Computed values

AFQMC on cohesion (against r²SCAN) predicts that ordered AlAs$_{0.5}$P$_{0.5}$ (P$\bar{4}$m2) has an AFQMC correction to the cohesive energy of 0.05 eV per atom.

AFQMC on cohesion (against r²SCAN) gives LiSiBO$_4$ (I$\bar{4}$) an AFQMC correction to the cohesive energy of 0.01 eV per atom.

AFQMC on cohesion (against r²SCAN) gives ZnIn$_2$SiN$_4$ (I$\bar{4}$2m) an AFQMC correction to the cohesive energy of 0.09 eV per atom.

AFQMC on cohesion (against r²SCAN+rVV10) predicts that AgMgGaSe$_3$ (Cm) has an AFQMC correction to the cohesive energy of -0.09 eV per atom.

AFQMC on cohesion (against r²SCAN) predicts that Li5PS (P63/mmc) has an AFQMC correction to the cohesive energy of 0.05 eV per atom.

AFQMC on cohesion (against r²SCAN) gives cubic perovskite RbPbCl3 (Pm-3m) an AFQMC correction to the cohesive energy of 0.13 eV per atom.

AFQMC on cohesion (against r²SCAN) gives Ruddlesden-Popper strontium orthotitanate (I4/mmm) an AFQMC correction to the cohesive energy of -0.16 eV per atom.

AFQMC on cohesion (against r²SCAN+rVV10) predicts that KAgSe (P4/nmm) has an AFQMC correction to the cohesive energy of -0.18 eV per atom.

AFQMC on cohesion (against r²SCAN+rVV10) predicts that Rb2LiCl3 (Cmcm) has an AFQMC correction to the cohesive energy of -0.02 eV per atom.

AFQMC on cohesion (against r²SCAN) gives SrAg2S2 (P-3m1) an AFQMC correction to the cohesive energy of -0.05 eV per atom.

AFQMC on cohesion (against r²SCAN) predicts that BaSrMgTeO6 (F-43m) has an AFQMC correction to the cohesive energy of -0.03 eV per atom.

AFQMC on cohesion (against r²SCAN) predicts that InF3 (R-3c) has an AFQMC correction to the cohesive energy of -0.01 eV per atom.